Computed values

The reaction O-Ta(NMe2)4* + H → O-Ta(NMe2)3* + HNMe2 (ligand's removal by a hydrogen atom; following O-H* + Ta(NMe2)5 → O-Ta(NMe2)4* + HNMe2; the grafted Ta is bonded to one O of the surface) on α-cristobalite SiO2(101) with 4.9 single Si-OH groups per nm² (in-plane supercell area 1.63 nm²) was studied in HSE06-D3(BJ)//r²SCAN+rVV10 with a ωB97M-V cluster correction (remark: not checked against measurements), where its apparent barrier referenced to separated reactants equals -0.30 eV.